Compound	Space group	System	Method	Remark	Result
Ge2SiC	R-3m, No. 166	at 2 GPa	rSCAN	-	density of states within about 0.2 eV of the Fermi level 0.195 states/eV per atom
Mg8Ag6AlGa	I4/mmm	-	DFT (LDA)	doubtful: it includes the strain energy of another functional's geometry	formation energy -0.20 eV/atom